- Hf2Mg2C (R-3m): PBEsol ΔHf -0.4 eV/atom
- ordered Ga0.5Al0.5Te (I4/mcm): MACE-MPA-0 (machine-learned potential) lowest optical-branch frequency at the BZ center (negative for an imaginary mode) -42.18 cm⁻¹
- cubic perovskite SrNbO3 (Pm-3m), biaxial ε∥ = -1%, (001) plane: TPSS density of states N(E) averaged over approximately EF ± 0.2 eV 0.236 states/eV per atom
- ZrPd2O6 (P-31m): r2SCAN atomic volume 11 Å3/atom
- ScYAsSb (R3m): r2SCAN bulk modulus 75 GPa
- Mn2Zn2N (P4/mmm), using the Mn2Cu2N cell parameters: HSE06 calculated E_gap 0.0 eV
- RbRhSe2 (R-3m): PBEsol volumetric mass density 6.151 g/cc, mean NN distance 2.715 Å, cell parameter a 3.873 Å, length of lattice vector c 21.59 Å, mean distance between the rubidium site and the 6 closest atoms 3.316 Å
- C2H2Cl4 (P2_1/c): rev-vdW-DF2 (remark: doubtful) hole effective mass mh* harmonically averaged over directions 2.960 m_e
- BaSrNb4O12 (P2/m), biaxial ε∥ = +2.4%, (100) plane: r2SCAN average electron effective mass 0.81 m_e
- FeIn2SnO6 (R3): PBEsol density of states N(E) averaged over approximately EF ± 0.2 eV 0.482 states/eV per atom, spin polarization around the Fermi energy -94.48 %, largest on-site spin moment 3.548 μ_B
- 1T-Sc2CCl2: HSE06+D3(BJ) (remark: doubtful) hole effective mass mh* harmonically averaged over directions 0.920 m_e
- VNb2CN2 (P-3m1): TPSS calculated E_gap 0.0 eV